DFT (r2SCAN) gives Te substituting for Ge at the Lomer dislocation in Ge (germanium) (Fd3̄m) (Burgers vector 1/2⟨110⟩, line along ⟨110⟩, glide plane (001), core structure: 5/7 ring, one defect per 16.1 Å of line) (remark: the crystal between the cell's cores is strongly sheared) a nearest-neighbor distance of Te in bulk, q = +2 of 2.72 angstrom and a Löwdin charge of Te in the bulk, charge state +2 of 0.38 e.